Calculated properties

r2SCAN meta-GGA predicts that Mg4Ni [Ibam, no. 72] has a volume of 19.5 Å3/atom.